Relaxed structures from a DFT study of interstitial Li at the perfect screw dislocation in GaAs (F-43m)

They can include metastable forms and reference structures, such as a clean host or a free molecule. Learned potentials proposed many of the starting structures, and made any amorphous part.

The defect in the dipole's cell (As288Ga288Li, charge +1), relaxed in r2SCAN:
577
Lattice="21.2493 -19.6576 2.0034 20.655 19.6576 -2.0062 0 0 16.0337" pbc="T T T"
Ga 30.104 10.24 -0.969
As 27.774 9.474 -0.751
Ga 13.839 6.886 -0.677
As 13.843 9.34 -0.747
As 25.459 6.187 -0.561
Ga 16.155 10.176 -0.597
Ga 23.121 10.264 -0.565
As 16.154 12.633 -0.562
Ga 25.429 13.561 -0.59
As 18.509 6.124 -0.505
Ga 20.817 6.967 -0.487
As 20.809 9.422 -0.529
As 23.113 12.72 -0.505
Ga 18.463 13.475 -0.473
Ga 18.538 3.672 -0.361
As 18.44 15.929 -0.325
Ga 20.74 16.784 -0.295
Ga 40.736 0.403 0.026
As 20.664 19.233 -0.03
Ga 5.791 0.483 0.113
Ga 30 0.551 0.348
As 25.699 -3.655 0.388
Ga 14.123 -2.954 0.382
As 5.689 2.923 0.386
Ga 35.993 3.618 0.439
Ga 28.011 -2.811 0.475
As 33.684 2.735 0.622
Ga 8.004 3.694 0.621
As 11.854 -3.881 0.694
As 8.009 6.16 0.734
As 30.403 -6.95 0.838
Ga 11.812 -6.295 0.773
Ga 31.283 6.975 0.922
As 10.335 9.398 0.983
As 31.29 9.426 0.988
As 9.46 -6.965 1.121
Ga 10.33 6.936 1.063
Ga 32.71 -6.152 1.197
As 28.938 6.263 1.221
Ga 12.665 10.169 1.208
As 32.697 -3.662 1.288
As 12.727 2.783 1.33
Ga 26.611 10.286 1.297
Ga 28.905 3.849 1.351
As 15.017 6.089 1.373
As 17.324 9.378 1.425
As 24.293 9.458 1.423
As 26.615 12.745 1.366
Ga 14.981 13.447 1.427
Ga 7.041 -2.766 1.529
Ga 15.03 3.632 1.52
As 21.987 6.158 1.526
Ga 17.33 6.922 1.475
Ga 24.295 7.004 1.453
Ga 19.635 10.218 1.476
As 19.625 12.673 1.526
Ga 21.934 13.516 1.524
As 4.74 -3.638 1.587
Ga 35.033 -2.928 1.579
As 26.638 2.903 1.581
As 10.713 -0.568 1.66
As 19.708 2.851 1.68
Ga 22.006 3.703 1.666
As 21.9 15.968 1.682
As 34.898 -0.481 1.909
Ga 12.947 0.368 1.918
Ga 26.599 0.433 1.897
As 17.503 -0.453 2.023
As 24.335 -0.398 1.981
Ga 2.287 0.439 2.005
Ga 19.795 0.405 1.968
Ga 37.227 0.377 2.007
As 6.958 -0.332 2.096
As 20.009 -16.806 2.294
Ga 22.313 -15.952 2.308
As 22.194 -3.692 2.287
Ga 17.571 -2.903 2.275
Ga 24.493 -2.839 2.325
As 22.285 -13.498 2.445
As 19.922 -6.987 2.442
Ga 22.232 -6.145 2.446
As 15.27 -3.751 2.404
As 37.175 2.817 2.392
Ga 4.535 3.73 2.408
Ga 17.633 -12.739 2.493
Ga 24.597 -12.662 2.518
As 17.622 -10.282 2.544
As 24.593 -10.204 2.547
Ga 19.936 -9.443 2.493
Ga 15.282 -6.203 2.539
As 15.314 -13.578 2.595
As 26.91 -6.907 2.606
As 29.265 -3.63 2.61
Ga 10.612 -2.913 2.613
Ga 26.906 -9.364 2.68
As 9.176 3.012 2.723
Ga 12.969 -9.47 2.762
As 12.97 -7.023 2.775
Ga 29.24 -6.104 2.784
Ga 32.483 3.652 2.754
As 32.479 6.112 2.842
Ga 30.016 0.615 2.959
Ga 30.109 10.258 3.045
Ga 9.077 0.607 3.068
As 11.523 6.106 3.136
As 33.92 -7.035 3.194
Ga 8.288 -6.096 3.191
Ga 11.524 3.638 3.23
As 30.133 3.019 3.266
Ga 13.841 6.914 3.335
Ga 27.771 7.02 3.283
As 13.832 9.376 3.264
As 27.781 9.472 3.274
As 8.315 -3.627 3.363
Ga 31.562 -2.923 3.355
Ga 16.151 10.188 3.41
Ga 23.118 10.256 3.444
As 16.145 12.645 3.445
Ga 25.425 13.551 3.411
As 18.502 6.113 3.503
As 25.461 6.193 3.451
Ga 20.812 6.959 3.52
As 20.806 9.414 3.479
As 23.112 12.71 3.501
Ga 18.456 13.483 3.537
As 36.222 -3.755 3.565
As 16.217 2.81 3.584
Ga 18.526 3.658 3.649
Ga 25.473 3.741 3.572
Ga 38.524 -2.906 3.695
Ga 3.545 -2.833 3.65
As 23.177 2.889 3.69
As 18.427 15.939 3.686
Ga 20.729 16.792 3.719
As 38.46 -0.454 3.948
As 27.898 -0.34 3.88
As 3.388 -0.394 3.992
As 20.957 -0.424 3.997
Ga 16.265 0.372 3.966
Ga 23.231 0.441 3.966
Ga 40.753 0.404 4.002
As 20.639 19.24 3.995
As 13.937 -0.482 4.069
Ga 5.655 0.44 4.077
Ga 33.907 0.375 4.056
As 23.481 -16.771 4.288
Ga 18.833 -15.995 4.331
As 18.737 -3.726 4.293
Ga 21.035 -2.873 4.263
As 31.677 -0.574 4.315
Ga 18.763 -6.179 4.441
As 25.688 -3.642 4.391
Ga 14.079 -2.926 4.389
Ga 27.989 -2.779 4.446
As 5.709 2.907 4.396
As 18.804 -13.54 4.476
As 25.762 -13.474 4.529
Ga 21.117 -12.696 4.459
As 21.106 -10.24 4.499
Ga 23.421 -9.401 4.535
As 16.454 -7.02 4.529
As 23.41 -6.943 4.475
Ga 35.991 3.639 4.459
Ga 14.15 -12.754 4.645
Ga 16.461 -9.472 4.565
Ga 25.724 -6.102 4.565
As 33.685 2.788 4.648
Ga 28.076 -12.657 4.7
As 14.147 -10.306 4.714
As 28.076 -10.204 4.706
As 11.745 -3.66 4.68
Ga 7.998 3.831 4.681
Ga 11.76 -6.143 4.775
As 7.987 6.253 4.758
Ga 30.401 -9.43 4.935
As 30.411 -6.973 4.851
Ga 31.281 6.948 4.911
As 10.339 9.408 4.992
As 31.288 9.406 4.988
As 9.45 -6.94 5.14
Ga 10.334 6.95 5.07
Ga 32.762 -6.306 5.194
As 28.959 6.172 5.242
Ga 12.665 10.175 5.25
As 32.808 -3.889 5.27
Ga 26.6 10.292 5.304
As 12.72 2.733 5.369
Ga 28.939 3.711 5.359
As 15.012 6.072 5.378
As 17.322 9.375 5.428
As 24.289 9.452 5.433
As 26.599 12.743 5.378
Ga 14.983 13.441 5.449
Ga 7.061 -2.809 5.503
Ga 15.027 3.607 5.536
As 21.982 6.158 5.534
Ga 17.326 6.916 5.483
Ga 24.29 6.998 5.463
Ga 19.635 10.217 5.482
As 19.629 12.674 5.529
Ga 21.941 13.52 5.529
As 4.746 -3.654 5.587
Ga 35.076 -2.959 5.586
As 26.633 2.925 5.589
Ga 9.041 0.554 5.674
As 19.707 2.851 5.686
Ga 22.006 3.706 5.671
As 21.912 15.976 5.682
As 35.146 -0.507 5.929
Ga 19.778 0.402 5.947
Ga 26.725 0.486 5.857
As 17.498 -0.461 5.971
As 6.833 -0.389 6.027
As 24.429 -0.382 5.985
Ga 37.388 0.379 6.018
Ga 12.852 0.328 6.133
Ga 2.28 0.439 6.051
As 20.01 -16.807 6.298
Ga 22.313 -15.959 6.312
As 22.207 -3.683 6.303
Ga 17.561 -2.908 6.269
Ga 24.508 -2.826 6.34
As 15.262 -3.76 6.384
As 37.199 2.812 6.391
Ga 4.532 3.728 6.39
As 22.288 -13.504 6.452
Ga 17.635 -12.73 6.504
Ga 24.599 -12.664 6.527
Ga 19.939 -9.436 6.504
As 19.928 -6.981 6.456
Ga 15.278 -6.213 6.534
Ga 22.239 -6.139 6.457
As 15.319 -13.563 6.613
As 17.625 -10.274 6.557
As 24.589 -10.21 6.555
As 26.898 -6.933 6.607
As 29.22 -3.662 6.584
Ga 12.962 -9.478 6.735
Ga 26.907 -9.391 6.682
As 12.96 -7.025 6.721
As 9.171 2.868 6.655
Ga 29.218 -6.122 6.78
Ga 10.61 -3.014 6.827
Ga 32.442 3.653 6.783
As 31.659 -0.604 6.893
As 32.461 6.113 6.852
Ga 30.105 10.238 7.048
As 10.697 -0.59 7.084
As 11.508 6.099 7.139
Ga 8.267 -6.103 7.213
Ga 31.555 -3.032 7.15
Ga 11.48 3.637 7.205
As 33.916 -7.03 7.261
As 30.125 2.884 7.335
Ga 13.839 6.886 7.34
Ga 27.767 7.023 7.257
As 13.843 9.34 7.27
As 27.775 9.468 7.266
As 8.272 -3.648 7.404
Ga 16.155 10.175 7.42
Ga 25.428 13.561 7.426
As 18.509 6.124 7.512
As 25.462 6.185 7.457
Ga 20.817 6.967 7.53
As 20.808 9.422 7.488
Ga 23.121 10.264 7.451
As 16.154 12.632 7.455
As 23.113 12.72 7.512
Ga 18.463 13.474 7.544
As 36.218 -3.762 7.599
As 16.241 2.816 7.601
Ga 25.47 3.732 7.601
Ga 38.518 -2.909 7.719
Ga 3.561 -2.824 7.651
As 23.171 2.888 7.695
Ga 18.538 3.672 7.657
As 18.441 15.928 7.691
Ga 20.741 16.784 7.722
Ga 33.81 0.33 7.847
Ga 23.225 0.438 7.942
As 38.457 -0.461 8.017
As 3.487 -0.381 8.005
As 20.932 -0.419 7.991
As 27.769 -0.397 7.958
Ga 16.428 0.38 7.971
Ga 40.738 0.403 8.042
As 20.665 19.233 7.987
As 14.188 -0.505 8.057
Ga 5.791 0.483 8.13
Ga 29.974 0.559 8.237
As 23.474 -16.768 8.302
Ga 18.843 -15.986 8.339
As 18.722 -3.72 8.299
Ga 21.023 -2.868 8.267
Ga 18.753 -6.175 8.448
As 25.693 -3.661 8.403
Ga 14.123 -2.954 8.399
As 5.689 2.922 8.403
Ga 35.985 3.613 8.448
As 18.811 -13.536 8.482
As 25.764 -13.474 8.54
Ga 21.122 -12.695 8.464
As 21.109 -10.241 8.506
Ga 23.421 -9.404 8.544
As 16.441 -7.013 8.539
As 23.409 -6.949 8.485
Ga 28.005 -2.821 8.479
Ga 16.449 -9.469 8.574
Ga 25.723 -6.116 8.571
As 33.675 2.734 8.617
Ga 8.004 3.694 8.638
Ga 14.135 -12.741 8.654
Ga 28.072 -12.636 8.744
As 14.126 -10.28 8.722
As 28.075 -10.186 8.732
As 11.854 -3.881 8.711
Ga 11.812 -6.296 8.791
As 8.009 6.16 8.751
Ga 30.409 -9.42 8.947
As 30.403 -6.955 8.854
Ga 31.287 6.962 8.922
As 10.335 9.397 9
As 31.291 9.417 9.001
As 9.46 -6.966 9.139
Ga 10.329 6.935 9.08
Ga 32.714 -6.167 9.208
As 28.942 6.255 9.241
Ga 12.665 10.167 9.226
As 32.708 -3.68 9.286
As 12.727 2.783 9.347
Ga 28.92 3.835 9.293
Ga 26.611 10.286 9.311
As 15.017 6.09 9.391
As 17.323 9.378 9.442
As 24.294 9.458 9.439
As 26.615 12.746 9.382
Ga 14.981 13.444 9.444
Ga 7.041 -2.766 9.546
Ga 15.03 3.632 9.537
As 21.988 6.158 9.543
Ga 17.33 6.922 9.492
Ga 24.296 7.004 9.467
Ga 19.635 10.218 9.493
As 19.625 12.673 9.543
Ga 21.934 13.516 9.541
As 4.739 -3.638 9.604
Ga 35.039 -2.934 9.595
As 26.65 2.903 9.597
As 10.713 -0.568 9.677
As 19.709 2.851 9.698
Ga 22.008 3.703 9.683
As 21.9 15.968 9.699
As 34.904 -0.487 9.903
Ga 12.946 0.369 9.935
Ga 26.604 0.436 9.918
As 17.504 -0.453 10.041
As 24.339 -0.398 10
Ga 2.287 0.439 10.022
Ga 19.795 0.404 9.987
Ga 37.23 0.374 10.019
As 6.958 -0.332 10.113
As 20.007 -16.806 10.312
Ga 22.312 -15.952 10.327
As 22.195 -3.692 10.305
Ga 17.571 -2.904 10.292
Ga 24.494 -2.839 10.343
As 15.27 -3.751 10.421
As 37.166 2.814 10.406
Ga 4.536 3.73 10.425
As 22.284 -13.499 10.462
Ga 17.63 -12.741 10.508
Ga 24.596 -12.664 10.535
Ga 19.935 -9.444 10.509
As 19.922 -6.988 10.459
Ga 22.232 -6.146 10.463
As 15.311 -13.582 10.607
As 17.62 -10.284 10.56
As 24.591 -10.206 10.565
As 26.905 -6.912 10.623
Ga 15.281 -6.204 10.556
As 29.249 -3.646 10.623
Ga 10.612 -2.912 10.63
Ga 26.904 -9.368 10.697
As 9.176 3.012 10.74
Ga 32.48 3.646 10.745
Ga 12.967 -9.473 10.777
As 12.97 -7.026 10.791
Ga 29.235 -6.118 10.801
Ga 30.026 0.563 10.832
As 32.478 6.107 10.852
Ga 9.077 0.607 11.085
Ga 30.11 10.256 11.056
As 33.919 -7.037 11.213
Ga 8.288 -6.096 11.207
Ga 11.525 3.638 11.247
As 11.523 6.106 11.153
Ga 31.552 -2.998 11.342
As 30.119 3 11.261
Ga 27.769 7.024 11.289
As 13.831 9.377 11.283
As 27.781 9.475 11.288
As 8.315 -3.627 11.38
Ga 13.84 6.915 11.352
Ga 16.151 10.188 11.428
Ga 25.425 13.551 11.427
As 18.502 6.113 11.52
As 25.462 6.194 11.466
Ga 20.811 6.959 11.536
As 20.806 9.414 11.495
Ga 23.118 10.256 11.459
As 16.144 12.645 11.463
As 23.112 12.711 11.518
As 36.222 -3.757 11.583
As 16.217 2.81 11.601
Ga 25.478 3.742 11.583
Ga 18.455 13.483 11.554
Ga 38.525 -2.907 11.712
Ga 3.545 -2.832 11.667
As 23.181 2.89 11.706
Ga 18.526 3.658 11.665
As 18.426 15.939 11.704
Ga 20.729 16.791 11.736
As 27.924 -0.335 11.894
As 38.459 -0.455 11.964
As 3.388 -0.394 12.009
As 20.961 -0.423 12.015
Ga 16.264 0.371 11.983
Ga 23.236 0.441 11.985
Ga 40.753 0.403 12.019
As 20.638 19.24 12.012
As 13.937 -0.483 12.086
Ga 33.925 0.349 12.053
Ga 5.655 0.44 12.094
As 23.482 -16.771 12.306
Ga 18.828 -15.996 12.349
As 18.738 -3.726 12.31
Ga 21.037 -2.872 12.28
As 31.694 -0.632 12.257
As 25.69 -3.641 12.408
Ga 14.079 -2.926 12.406
As 5.71 2.907 12.413
As 18.801 -13.541 12.491
As 25.762 -13.474 12.546
Ga 21.116 -12.697 12.475
As 21.105 -10.24 12.516
As 16.454 -7.021 12.546
As 23.41 -6.942 12.492
Ga 18.763 -6.18 12.458
Ga 27.991 -2.774 12.465
Ga 35.999 3.634 12.483
Ga 16.46 -9.474 12.581
Ga 23.42 -9.401 12.552
Ga 25.725 -6.102 12.582
Ga 14.15 -12.759 12.656
Ga 28.076 -12.658 12.717
As 14.147 -10.309 12.73
As 28.075 -10.205 12.724
As 11.745 -3.661 12.696
As 33.667 2.779 12.662
Ga 7.998 3.832 12.698
Ga 11.76 -6.144 12.791
As 7.988 6.253 12.775
As 30.409 -6.974 12.869
Ga 31.286 6.954 12.916
Ga 30.401 -9.431 12.953
As 10.338 9.409 13.011
As 31.289 9.41 13.002
Ga 10.334 6.951 13.087
As 9.451 -6.941 13.155
Ga 32.761 -6.309 13.214
As 32.803 -3.887 13.291
Li 31.04 1.628 13.349
As 28.961 6.196 13.255
Ga 12.664 10.178 13.268
Ga 26.599 10.294 13.318
As 12.72 2.733 13.385
Ga 28.916 3.752 13.377
As 15.012 6.072 13.395
As 17.322 9.375 13.445
As 24.289 9.453 13.449
As 26.599 12.744 13.394
Ga 7.061 -2.809 13.52
As 21.982 6.159 13.55
Ga 17.326 6.916 13.5
Ga 24.289 6.999 13.477
Ga 19.636 10.217 13.499
As 19.629 12.674 13.546
Ga 14.981 13.443 13.467
Ga 21.941 13.52 13.545
As 4.746 -3.654 13.603
Ga 35.077 -2.959 13.602
As 26.629 2.925 13.607
Ga 15.027 3.607 13.553
Ga 9.041 0.554 13.691
As 19.707 2.851 13.702
Ga 22.007 3.706 13.685
As 21.912 15.976 13.699
As 35.143 -0.507 13.949
Ga 26.745 0.483 13.879
As 17.498 -0.461 13.987
As 6.833 -0.389 14.043
As 24.442 -0.379 14.002
Ga 19.778 0.402 13.962
Ga 37.389 0.374 14.035
Ga 12.851 0.328 14.149
Ga 2.279 0.439 14.068
As 20.009 -16.808 14.314
Ga 22.312 -15.959 14.328
As 22.21 -3.681 14.32
Ga 17.561 -2.908 14.285
As 15.263 -3.76 14.401
Ga 24.512 -2.824 14.359
As 37.198 2.807 14.414
Ga 4.532 3.729 14.407
As 22.288 -13.504 14.468
Ga 17.633 -12.734 14.521
Ga 24.599 -12.664 14.544
Ga 19.939 -9.437 14.521
As 19.928 -6.981 14.473
Ga 22.24 -6.138 14.475
As 15.313 -13.568 14.63
As 17.624 -10.277 14.574
As 24.589 -10.209 14.572
As 26.899 -6.93 14.625
Ga 15.279 -6.212 14.551
As 29.216 -3.656 14.605
Ga 12.964 -9.476 14.749
Ga 26.907 -9.39 14.699
As 12.961 -7.024 14.737
As 9.171 2.868 14.672
Ga 29.218 -6.118 14.799
Ga 10.61 -3.014 14.843
Ga 32.455 3.72 14.865
As 32.464 6.156 14.876
As 31.661 -0.595 14.95
As 10.697 -0.59 15.101
Ga 8.267 -6.104 15.228
Ga 31.551 -3.037 15.176
Ga 11.48 3.637 15.222
As 11.508 6.099 15.156
As 33.913 -7.025 15.284
Ga 27.76 7.031 15.276
As 8.272 -3.648 15.421
As 30.117 2.912 15.38
As 36.215 -3.76 15.619
As 16.241 2.816 15.617
Ga 25.467 3.736 15.618
Ga 38.516 -2.909 15.736
Ga 3.561 -2.824 15.668
As 23.169 2.889 15.711
Ga 33.821 0.33 15.882
As 38.454 -0.462 16.037
As 3.487 -0.381 16.022
As 20.933 -0.419 16.006
As 27.792 -0.384 15.983
Ga 16.428 0.38 15.987
Ga 23.227 0.439 15.956
As 14.188 -0.505 16.073
As 23.474 -16.768 16.318
As 18.723 -3.719 16.315
Ga 21.023 -2.867 16.283
Ga 18.843 -15.987 16.355
As 18.81 -13.536 16.499
Ga 21.122 -12.695 16.481
As 21.109 -10.241 16.523
As 23.411 -6.947 16.502
Ga 18.754 -6.173 16.465
As 25.764 -13.473 16.557
Ga 16.453 -9.465 16.592
Ga 23.422 -9.402 16.561
As 16.442 -7.01 16.555
Ga 25.725 -6.112 16.59
Ga 14.148 -12.73 16.675
As 14.13 -10.272 16.739
As 28.076 -10.184 16.749
Ga 28.072 -12.634 16.761
Ga 30.409 -9.416 16.965
